Simulation summary

Calculations on europium oxysulfate (space group C2/c) with r²SCAN yield a formation energy of -2.57 eV/atom.
Calculations on CuFeO2 (space group I-42d) with r²SCAN yield a formation energy of -1.15 eV/atom. When CuFeO2 (R-3m) is measured, the formation enthalpy is -122.5 kcal/mol (298 K).
Calculations on BiLaO2Cl2 (space group P4mm) with r2SCANh yield a computed least direct gap of 3.88 eV and a density of 6.52 g/cm³.
Calculations on MgFeNi2B2 (magnesium iron nickel boride) (space group P6_2) with r²SCAN yield a density of 6.04 g/cm³, an energy above competing phases of 73 meV/atom, a cohesive energy of 4.94 eV/atom and a states at Fermi level of 0.37 per eV per atom.